Calculated properties

r2SCAN+rVV10 run on pristine W(110), MoCl5 adsorbed on a full inhibitor layer of 3-hexyne (bound by hexyne → C6H9* + ½ H2; 3.4 per nm²), surface cell area 1.48 nm² (remark: the adsorbed precursor is ionized, so this holds only at about one per cell) finished: shortest distance from the molecule's Cl to an inhibitor's H = 2.76 Å, height of the precursor's Mo above the undisturbed layer's top heavy atom = 2.7 Å, net Bader charge of the adsorbed molecule = -0.69 e
r2SCAN+rVV10 run on clean TiN(100) surface, MoO2Cl2 adsorbed on a full inhibitor layer of ethanol (bound by EtOH → C2H5O* + ½ H2; 6.7 per nm²), surface cell area 1.78 nm² (remark: its electronic state is in doubt; the adsorbed precursor is ionized, so this holds only at about one per cell) finished: shortest distance from the molecule's Cl to an inhibitor's H = 2.78 Å, height of the precursor's Mo above the undisturbed layer's top heavy atom = 2.6 Å, net Bader charge of the adsorbed molecule = -0.43 e
r2SCAN+rVV10 run on amorphous Si3N4 with 4.3 NH2 and 4.3 NH per nm², MoCl5 adsorbed on a full inhibitor layer of pinacolborane (bound by HBpin + H* → BC6H12O2* + H2; 1.7 per nm²), 1.16 nm² cell (remark: one patch of a glass that a learned potential made; the slab has a lower form) finished: shortest distance from the molecule's Cl to an inhibitor's H = 2.52 Å, height of the precursor's Mo above the undisturbed layer's top heavy atom = -0.5 Å, net Bader charge of the adsorbed molecule = -0.38 e
r2SCAN+rVV10 run on non-crystalline Al2O3 with 7.2 surface OH groups per square nanometer, MoOCl4 adsorbed on a full inhibitor layer of acetylacetone (enol) (bound by Hacac + OH* → C5H7O2* + H2O; 3.6 per nm²), surface cell area 1.11 nm² (remark: one patch of a glass that a learned potential made; the adsorbed precursor is ionized, so this holds only at about one per cell; the slab has a lower form) finished: shortest distance from the molecule's Cl to an inhibitor's H = 2.90 Å, height of the precursor's Mo above the undisturbed layer's top heavy atom = 1.1 Å, net Bader charge of the adsorbed molecule = -0.54 e
r2SCAN+rVV10 run on amorphous WO3 with 4.1 OH per nm² (a model of tungsten's native oxide), MoCl5 adsorbed on a full inhibitor layer of bis(dimethylamino)dimethylsilane (bound by SiMe2(NMe2)2 + 2 H* → SiC4H13N* + C2H7N; 2.0 per nm²), 1.46 nm² cell (remark: one patch of a glass that a learned potential made) finished: shortest distance from the molecule's Cl to an inhibitor's H = 2.67 Å, height of the precursor's Mo above the undisturbed layer's top heavy atom = 1.8 Å, net Bader charge of the adsorbed molecule = -0.07 e
r2SCAN+rVV10 run on pristine Cu(111), TaCl5 adsorbed on a full inhibitor layer of aniline (bound by aniline → C6H6N* + ½ H2; 5.4 per nm²), less one molecule per cell,, surface cell area 1.48 nm² finished: shortest distance from the molecule's Cl to an inhibitor's H = 2.89 Å, height of the precursor's Ta above the undisturbed layer's top heavy atom = 3.3 Å, net Bader charge of the adsorbed molecule = -0.13 e
r2SCAN+rVV10 run on amorphous HfO2 with 6.7 OH per nm², dichlorobis(cyclopentadienyl)hafnium adsorbed on a full inhibitor layer of aniline (bound by aniline + OH* → C6H6N* + H2O; 4.2 per nm²), 1.19 nm² cell (remark: one patch of a glass that a learned potential made) finished: shortest distance from the molecule's Cl to an inhibitor's H = 2.75 Å, height of the precursor's Hf above the undisturbed layer's top heavy atom = 1.6 Å, net Bader charge of the adsorbed molecule = 0.00 e
r2SCAN+rVV10 run on amorphous Ta2O5 with 4.7 OH per nm², MoCl5 adsorbed on a full inhibitor layer of (dimethylamino)trimethylsilane (bound by SiMe3(NMe2) + H* → SiC3H9* + C2H7N; 3.9 per nm²), less one molecule per cell,, 1.27 nm² cell (remark: one patch of a glass that a learned potential made; the slab has a lower form) finished: shortest distance from the molecule's Cl to an inhibitor's H = 2.69 Å, height of the precursor's Mo above the undisturbed layer's top heavy atom = 1.3 Å, net Bader charge of the adsorbed molecule = -0.02 e